{"compound": "β-Si3N4 (0001) with surface densities of 6.0 nm⁻² for NH2 and 6.0 nm⁻² for NH", "system": "C atom (in C9H24N3Zr; bonded to 3 H and C; one of 3 alike) of the adsorbed product of the step N-H* + Zr(NEtMe)4 → N-Zr(NEtMe)3* + HNEtMe, areal coverage of 0.67 per square nanometer", "method": "r2SCAN on r2SCAN+rVV10 geometries", "remark": "the product may have lower forms", "Bader charge on C in the ground state [e]": 0.00, "Bader charge of C with the core hole (hole charge included) [e]": -1.07, "screening electrons gained by the adsorbate with the core hole (Bader count, which overstates charge transfer)": 0.11, "spread of the C 1s initial-state shifts across like atoms (highest minus lowest) [eV]": 0.26}
{"compound": "hydroxylated (101) face of α-cristobalite SiO2 with 4.9 OH nm⁻² present as single silanols", "system": "band of the O-H stretch of hydrogen-bonded OH bonded to Si (one mode per cell) at the reacting site before the step Zn-O-H* + Hf(NMe2)4 → Zn-O-Hf(NMe2)3* + HNMe2 (earlier: ZnMe2 binds at O-H and loses Me as CH4, then H2O replaces the grafted group's Me with OH, releasing CH4), supercell cross-section 1.6 nm²", "method": "rev-vdW-DF2", "remark": "such values missed their lab check in r2SCAN+rVV10", "harmonic frequency [cm⁻¹]": 2907}
{"compound": "alpha-aluminium oxide", "system": "germanium substitutional on aluminum next to a magnesium substitutional on aluminum (GeAl–MgAl), +1 charge state, S = 1/2, symmetry close to C1", "method": "r2SCAN on HSE06 geometries", "remark": "HSE06, which gave the structure, may spread the hole too far", "summed spin population Σρ(Al) [electrons]": -0.01, "summed spin population Σρ(Ge) [electrons]": 0.00, "summed spin population Σρ(Mg) [electrons]": 0.00, "summed spin population Σρ(O) [electrons]": 1.01}
{"compound": "dissociation of adsorbed CH3CH2I into adsorbed CH2CH2I and H on C2H5-precovered Ru(0001) (4.9 C2H5 per nm²)", "system": "cell cross-section 1.02 nm^2", "method": "RPBE//rev-vdW-DF2", "remark": "the layer has a lower arrangement that the search missed; the barrier may be too high, as the path starts above the reactants' lowest state; the search may have missed a lower arrangement of the layer; any barrier to entering the layer is left out", "transition-state energy relative to the gas-phase reactant [eV]": 2.01}